r2SCAN with spin-orbit coupling in second variation predicts that MnTcI$_{2}$Cl$_{4}$ in C2 has a magnetocrystalline anisotropy constant K (r2SCAN) of 0.11 MJ/m³, a magnetic anisotropy energy (MAE) per magnetic atom calculated with the r²SCAN functional of 0.080 meV and a r2SCAN m$_{orb}$ at the site with the largest local moment of 0.006 μ_B.

r2SCAN with spin-orbit coupling in second variation predicts that YCo3Ni2 in P6/mmm has a magnetocrystalline anisotropy constant K (r2SCAN) of 3.25 MJ/m³, a magnetic anisotropy energy (MAE) per magnetic atom calculated with the r²SCAN functional of 0.332 meV and a r2SCAN m$_{orb}$ at the site with the largest local moment of 0.104 μ_B.

r2SCAN with spin-orbit coupling in second variation gives Ba$_{3}$MnSe$_{5}$ (barium manganese selenide) in P6$_{3}$/m a magnetocrystalline anisotropy constant K (r2SCAN) of -0.07 MJ/m³, a magnetic anisotropy energy (MAE) per magnetic atom calculated with the r²SCAN functional of -0.117 meV and a r2SCAN m$_{orb}$ at the site with the largest local moment of 0.009 μ_B.